Calculated properties

DFT (r2SCAN) predicts that Y$_{5}$PtS$_{4}$ (I4/mmm) has an ε$_{2}$ at 3 eV excluding the intraband (Drude) term of 3.6 and an ε$_{2}$ at 5 eV excluding the intraband (Drude) term of 4.7. DFT (r2SCAN) predicts that Sc$_{3}$Co$_{2}$Ni (P4/mmm) has an ε$_{2}$ at 3 eV excluding the intraband (Drude) term of 16 and an ε$_{2}$ at 5 eV excluding the intraband (Drude) term of 9.8. DFT (r2SCAN) predicts that Cu4NdP2 (Pnnm, orthorhombic) has an ε$_{2}$ at 3 eV excluding the intraband (Drude) term of 14 and an ε$_{2}$ at 5 eV excluding the intraband (Drude) term of 7.9. DFT (r2SCAN) predicts that La5Mg4Ag4 (I4/m) has an ε$_{2}$ at 0.5 eV excluding the intraband (Drude) term of 85, an ε$_{2}$ at 0.75 eV excluding the intraband (Drude) term of 62, an ε$_{2}$ at 1 eV excluding the intraband (Drude) term of 40, an ε$_{2}$ at 1.25 eV excluding the intraband (Drude) term of 30, an ε$_{2}$ at 1.5 eV excluding the intraband (Drude) term of 24 and an ε$_{2}$ at 2 eV excluding the intraband (Drude) term of 16. DFT (r2SCAN) gives MgRh2In2 (P4/mbm) an ε$_{2}$ at 3 eV excluding the intraband (Drude) term of 11 and an ε$_{2}$ at 5 eV excluding the intraband (Drude) term of 7.9. DFT (r2SCAN) predicts that Ag5Au (P4/mmm) has an ε$_{2}$ at 3 eV excluding the intraband (Drude) term of 1.6 and an ε$_{2}$ at 5 eV excluding the intraband (Drude) term of 4.2. DFT (r2SCAN) predicts that Ba$_{2}$MgSbO$_{6}$ (Fm-3m) has an ε$_{2}$ at 0.5 eV excluding the intraband (Drude) term of 6.8, an ε$_{2}$ at 0.75 eV excluding the intraband (Drude) term of 3.5, an ε$_{2}$ at 1 eV excluding the intraband (Drude) term of 1.2, an ε$_{2}$ at 1.25 eV excluding the intraband (Drude) term of 2.0, an ε$_{2}$ at 1.5 eV excluding the intraband (Drude) term of 1.1 and an ε$_{2}$ at 2 eV excluding the intraband (Drude) term of 0.14. DFT (r2SCAN) gives NiGeTe (P21/c) an ε$_{2}$ at 0.5 eV excluding the intraband (Drude) term of 42, an ε$_{2}$ at 0.75 eV excluding the intraband (Drude) term of 33, an ε$_{2}$ at 1 eV excluding the intraband (Drude) term of 28, an ε$_{2}$ at 1.25 eV excluding the intraband (Drude) term of 32, an ε$_{2}$ at 1.5 eV excluding the intraband (Drude) term of 30 and an ε$_{2}$ at 2 eV excluding the intraband (Drude) term of 32. DFT (r2SCAN) predicts that CuFeO (P4/nmm) has an ε$_{2}$ at 0.5 eV excluding the intraband (Drude) term of 28, an ε$_{2}$ at 0.75 eV excluding the intraband (Drude) term of 41, an ε$_{2}$ at 1 eV excluding the intraband (Drude) term of 30, an ε$_{2}$ at 1.25 eV excluding the intraband (Drude) term of 19, an ε$_{2}$ at 1.5 eV excluding the intraband (Drude) term of 12 and an ε$_{2}$ at 2 eV excluding the intraband (Drude) term of 8.8. DFT (r2SCAN) predicts that Ti$_{2}$Ni$_{3}$Si$_{4}$ (Cmce) has an ε$_{2}$ at 0.5 eV excluding the intraband (Drude) term of 50, an ε$_{2}$ at 0.75 eV excluding the intraband (Drude) term of 38, an ε$_{2}$ at 1 eV excluding the intraband (Drude) term of 32, an ε$_{2}$ at 1.25 eV excluding the intraband (Drude) term of 30, an ε$_{2}$ at 1.5 eV excluding the intraband (Drude) term of 24 and an ε$_{2}$ at 2 eV excluding the intraband (Drude) term of 20. DFT (r2SCAN) predicts that SrLaPt (P4/mmm) has an ε$_{2}$ at 0.5 eV excluding the intraband (Drude) term of 14, an ε$_{2}$ at 0.75 eV excluding the intraband (Drude) term of 28, an ε$_{2}$ at 1 eV excluding the intraband (Drude) term of 23, an ε$_{2}$ at 1.25 eV excluding the intraband (Drude) term of 29, an ε$_{2}$ at 1.5 eV excluding the intraband (Drude) term of 21 and an ε$_{2}$ at 2 eV excluding the intraband (Drude) term of 14. DFT (r2SCAN) predicts that Mg$_{5}$In$_{4}$ (I4/mmm) has an ε$_{2}$ at 0.5 eV excluding the intraband (Drude) term of 174, an ε$_{2}$ at 0.75 eV excluding the intraband (Drude) term of 81, an ε$_{2}$ at 1 eV excluding the intraband (Drude) term of 59, an ε$_{2}$ at 1.25 eV excluding the intraband (Drude) term of 41, an ε$_{2}$ at 1.5 eV excluding the intraband (Drude) term of 30 and an ε$_{2}$ at 2 eV excluding the intraband (Drude) term of 19. DFT (r2SCAN) predicts that ScAl$_{2}$Ge$_{2}$ (P-3m1) has an ε$_{2}$ at 0.5 eV excluding the intraband (Drude) term of 6.5, an ε$_{2}$ at 0.75 eV excluding the intraband (Drude) term of 19, an ε$_{2}$ at 1 eV excluding the intraband (Drude) term of 20, an ε$_{2}$ at 1.25 eV excluding the intraband (Drude) term of 18, an ε$_{2}$ at 1.5 eV excluding the intraband (Drude) term of 19 and an ε$_{2}$ at 2 eV excluding the intraband (Drude) term of 19. DFT (r2SCAN) gives Mg$_{6}$RhSn$_{2}$ (P-62m) an ε$_{2}$ at 3 eV excluding the intraband (Drude) term of 19 and an ε$_{2}$ at 5 eV excluding the intraband (Drude) term of 3.7. DFT (r2SCAN) gives Zr$_{3}$Rh$_{2}$PdZn$_{2}$Al (Amm2) an ε$_{2}$ at 3 eV excluding the intraband (Drude) term of 14 and an ε$_{2}$ at 5 eV excluding the intraband (Drude) term of 9.5. DFT (r2SCAN) gives BaAu$_{2}$GaGe (P4/nmm) an ε$_{2}$ at 3 eV excluding the intraband (Drude) term of 7.0 and an ε$_{2}$ at 5 eV excluding the intraband (Drude) term of 6.7. r2SCAN+rVV10 predicts that BaPdScSe3 (P21/m) has an ε$_{2}$ at 0.5 eV excluding the intraband (Drude) term of 9.7, an ε$_{2}$ at 0.75 eV excluding the intraband (Drude) term of 3.7, an ε$_{2}$ at 1 eV excluding the intraband (Drude) term of 2.6, an ε$_{2}$ at 1.25 eV excluding the intraband (Drude) term of 3.0, an ε$_{2}$ at 1.5 eV excluding the intraband (Drude) term of 1.9 and an ε$_{2}$ at 2 eV excluding the intraband (Drude) term of 2.0. DFT (r2SCAN) gives LaNbPO (P4/nmm) an ε$_{2}$ at 0.5 eV excluding the intraband (Drude) term of 7.4, an ε$_{2}$ at 0.75 eV excluding the intraband (Drude) term of 3.4, an ε$_{2}$ at 1 eV excluding the intraband (Drude) term of 5.8, an ε$_{2}$ at 1.25 eV excluding the intraband (Drude) term of 7.0, an ε$_{2}$ at 1.5 eV excluding the intraband (Drude) term of 6.1 and an ε$_{2}$ at 2 eV excluding the intraband (Drude) term of 5.7. DFT (r2SCAN) predicts that Zr3Nb2Sn3 (P63/mcm) has an ε$_{2}$ at 3 eV excluding the intraband (Drude) term of 15 and an ε$_{2}$ at 5 eV excluding the intraband (Drude) term of 9.6. DFT (r2SCAN) predicts that Nb$_{5}$Ge$_{2}$As (I4/mcm) has an ε$_{2}$ at 0.5 eV excluding the intraband (Drude) term of 80, an ε$_{2}$ at 0.75 eV excluding the intraband (Drude) term of 51, an ε$_{2}$ at 1 eV excluding the intraband (Drude) term of 33, an ε$_{2}$ at 1.25 eV excluding the intraband (Drude) term of 25, an ε$_{2}$ at 1.5 eV excluding the intraband (Drude) term of 20 and an ε$_{2}$ at 2 eV excluding the intraband (Drude) term of 18. DFT (r2SCAN) gives Hf$_{6}$PdCu (I4/mmm) an ε$_{2}$ at 0.5 eV excluding the intraband (Drude) term of 90, an ε$_{2}$ at 0.75 eV excluding the intraband (Drude) term of 55, an ε$_{2}$ at 1 eV excluding the intraband (Drude) term of 36, an ε$_{2}$ at 1.25 eV excluding the intraband (Drude) term of 35, an ε$_{2}$ at 1.5 eV excluding the intraband (Drude) term of 37 and an ε$_{2}$ at 2 eV excluding the intraband (Drude) term of 25. r2SCAN+rVV10 predicts that Bi$_{3}$Se$_{4}$ (Cmmm) has an ε$_{2}$ at 0.5 eV excluding the intraband (Drude) term of 21, an ε$_{2}$ at 0.75 eV excluding the intraband (Drude) term of 7.3, an ε$_{2}$ at 1 eV excluding the intraband (Drude) term of 3.0, an ε$_{2}$ at 1.25 eV excluding the intraband (Drude) term of 1.7, an ε$_{2}$ at 1.5 eV excluding the intraband (Drude) term of 2.0 and an ε$_{2}$ at 2 eV excluding the intraband (Drude) term of 25. r2SCAN+rVV10 gives Y$_{8}$PTe$_{4}$S$_{3}$ (R-3m) an ε$_{2}$ at 0.5 eV excluding the intraband (Drude) term of 57, an ε$_{2}$ at 0.75 eV excluding the intraband (Drude) term of 50, an ε$_{2}$ at 1 eV excluding the intraband (Drude) term of 14, an ε$_{2}$ at 1.25 eV excluding the intraband (Drude) term of 6.8, an ε$_{2}$ at 1.5 eV excluding the intraband (Drude) term of 6.2 and an ε$_{2}$ at 2 eV excluding the intraband (Drude) term of 13. DFT (r2SCAN) predicts that SrMg$_{2}$ (Imma) has an ε$_{2}$ at 0.5 eV excluding the intraband (Drude) term of 95, an ε$_{2}$ at 0.75 eV excluding the intraband (Drude) term of 50, an ε$_{2}$ at 1 eV excluding the intraband (Drude) term of 32, an ε$_{2}$ at 1.25 eV excluding the intraband (Drude) term of 25, an ε$_{2}$ at 1.5 eV excluding the intraband (Drude) term of 16 and an ε$_{2}$ at 2 eV excluding the intraband (Drude) term of 6.9.